Simulation summary

Task: estimate the HSE06 (relaxed in HSE06) result for interstitial O in non-crystalline In-Ga oxide of metal ratio In:Ga = 2:1 (site whose relaxed q = 0 state is a peroxy group, bonds in Å: first O to Ga 2.07, In 2.31 and In 2.55, second O to In 2.14 and 2.19) (remark: a learned potential made the glass; not checked against measurements, and a related check on crystals missed; one site in one model).
Answer: (0/-) charge transition level below the CBM 0.37 eV and (0/-) charge transition level above the VBM 2.18 eV

Q: What does HISS give for Cl on O's site in amorphous InGaZnO4 (cooled at 270 K/ps) (mean over sites) (remark: a learned potential made the glass; not checked against measurements; some of its traps are shallow in r2SCAN, and may ionise in a larger cell)?
A: The (+/-) charge transition level below the CBM is -0.21 eV.

Q: What does DD-PBE0 give for interstitial O in non-crystalline In-Zn oxide of metal ratio In:Zn = 2:1 (at a site where it rests at charge 0 as a peroxide ion, with O bonded to In at 2.16 Å, In at 2.36 Å, In at 2.43 Å, In at 2.57 Å, and O bonded to In at 2.20 Å, In at 2.31 Å) (remark: a learned potential made the glass; not checked against measurements, and a related check on crystals missed; one site in one model; includes a lasting rearrangement of the glass)?
A: The (0/2-) charge transition level below the CBM is 0.89 eV and the (0/2-) charge transition level above the VBM is 1.65 eV.